DFT results

CrSnSbO$_6$ [P4$_2$nm, tetragonal] was studied in r²SCAN+U, where its calculated band gap equals 2.32 eV.

Within r2SCAN meta-GGA, NiBeP [F-43m, cubic] is found to have a volume of 11.2 Å³ per atom.

Within HSE06 hybrid DFT, KCN [Cc, monoclinic] is found to have a calculated band gap of 6.80 eV.

Li$_2$ZrF$_6$ [C2/c, monoclinic] was studied in r2SCAN meta-GGA, where its energy of formation equals -3.65 eV per atom.

Within PBE+U, NiMnAc$_2$O$_6$ [Fm-3m, cubic] is found to have an energy of formation of -2.69 eV per atom.

Within HSE06 hybrid DFT, HfWO$_5$ [C2/c, monoclinic] is found to have a net moment of 0.00 μB per atom.

UPdAs$_2$ [P4/nmm, tetragonal] was studied in r2SCAN meta-GGA, where its volume equals 19.4 Å³ per atom.

Fe2O3 [C2/c] (transition: Curie) was studied in r²SCAN+U linear response, where its mean-field Curie temperature by linear response equals 1032 K and its Curie-Weiss temperature by linear response equals -1008 K. In the lab, Fe2O3 (hematite, R-3c) shows a Curie-Weiss temperature of -2000 K.

Within r2SCAN meta-GGA, NaInSn2Sb4 [I-4] is found to have a calculated least direct gap of 0.09 eV.

Within r²SCAN+U, CaCrF6 [R-3] is found to have a net moment of 0.25 μB per atom.

Fe$_5$O$_8$ [F-43m, cubic] was studied in r2SCAN meta-GGA, where its volume equals 11.1 Å³ per atom.

Within r2SCAN meta-GGA, NaLi$_4$NBr$_2$ [R-3m, rhombohedral] is found to have a volume of 16.5 Å³ per atom.

NaBO$_2$ [P2$_1$/c, monoclinic] was studied in HSE06 hybrid DFT, where its calculated band gap equals 6.85 eV.

Within r2SCAN meta-GGA, BaRu2B2 [Fddd] is found to have a density of 7.51 g/cm³, a cohesive energy of 5.65 eV/atom and a states at Fermi level of 0.36 per eV per atom.

LaB$_3$O$_6$ [P6$_3$, hexagonal] (spin-paired calculation) was studied in DFT (PBE), where its calculated band gap equals 4.43 eV.

Within DFT (PBE), ScReC$_2$ [P6$_3$/mmc, hexagonal] is found to have a volume of 10.8 Å³ per atom.